DFT results

HfAg2In (space group Fm-3m) by MS2 (remark: doubtful: it includes the strain energy of another functional's geometry) -> heat of formation -0.1 eV per atom
Al₂NP (space group R3m) by GGA-PBEsol -> heat of formation -0.7 eV per atom